r2SCAN+U predicts that LuWO4 (P-1) has an elastic shear modulus of 67 GPa and a Young's modulus E of 176 GPa. Measurements on MoS2 (phase not stated) find a Young's modulus of 270 GPa (single and few-layer). r2SCAN+rVV10 predicts that rhombohedral MoS2 has an elastic shear modulus of 39 GPa and a Young's modulus E of 96 GPa. r2SCAN+rVV10 predicts that Hf2CSb (#194) has an elastic shear modulus of 66 GPa and a Young's modulus E of 173 GPa. r2SCAN+U predicts that TaV2O6 (#1) has an elastic shear modulus of 76 GPa and a Young's modulus E of 195 GPa. r2SCAN+rVV10 gives NaLi2Bi (#225) an elastic shear modulus of 23 GPa and a Young's modulus E of 54 GPa. r2SCAN+rVV10 predicts that InGe2SbTe5 (#156) has an elastic shear modulus of 13 GPa and a Young's modulus E of 36 GPa. DFT (PBEsol) predicts that Li4YAs2 (#166) has an elastic shear modulus of 46 GPa and a Young's modulus E of 107 GPa. r2SCAN meta-GGA gives Hg3BeTe4 (P-43m) an elastic shear modulus of 18 GPa and a Young's modulus E of 47 GPa. r2SCAN meta-GGA gives InAl3Te4 (P63mc) an elastic shear modulus of 11 GPa and a Young's modulus E of 28 GPa. r2SCAN meta-GGA gives Li3MgGa2 (#194) an elastic shear modulus of 25 GPa and a Young's modulus E of 60 GPa. r2SCAN meta-GGA gives La5GaSn2 (#140) an elastic shear modulus of 19 GPa and a Young's modulus E of 50 GPa. r2SCAN+rVV10 predicts that Tl4SnSe4 (#14) has an elastic shear modulus of 10 GPa and a Young's modulus E of 27 GPa.